Cs2HfO3 in Cmcm, No. 63 by r2SCAN meta-GGA => magnetic moment per atom 0.00 Bohr magnetons per atom
NaAlSi5 in Cmc21, No. 36 by r2SCAN+D3 => V/N 19.9 A^3/atom
K2LiCoF6 in Fm-3m, No. 225 by r2SCAN+U => formation energy -2.81 eV per atom
Ba2Cu3O4Br2 in I4/mmm by DFT (PBE) => maximum local magnetic moment 0.40 Bohr magnetons, μ_0M_s 0.04 T, unsigned degree of spin polarisation at EF 45 %, energy of the lowest non-ferromagnetic order relative to the ferromagnetic state -2 meV per magnetic atom
Al5Hf3O9N3 in I213, No. 199 by HSE06 hybrid DFT => calculated minimum direct band gap 2.74 eV, density 6.97 g/cc, formation energy with respect to competing phases 183 meV/atom
Sm3Pd3Sb4 in I-43d, No. 220 by r2SCAN meta-GGA => formation energy -1.06 eV per atom
KCdBr3 in Pnma, No. 62 by HSEsol => magnetic moment per atom 0.00 Bohr magnetons per atom
MnO in Pa-3, No. 205, transition: Néel by PBE+U linear response, Monte Carlo => AFM transition temperature T_N from linear-response Jij 566 K [measured: MnO (Fm-3m): Néel temperature 122 K (bulk)]
Sr3Cr2W2O12 in R3m, No. 160 by r2SCAN meta-GGA => density 6.60 g/cc, formation energy with respect to competing phases 29 meV/atom, cohesive energy 6.06 eV per atom
LaNiSiN in P4/nmm, No. 129 by r2SCAN meta-GGA => density 6.53 g/cc, cohesive energy 5.71 eV per atom, density of states at the Fermi energy 0.46 per eV per atom
LiNb2N4 in Pmm2, No. 25 by r2SCAN meta-GGA => calculated energy band gap 0.00 eV
double perovskite Ba2LuSbO6 by r2SCANh => magnetic moment per atom 0.00 Bohr magnetons per atom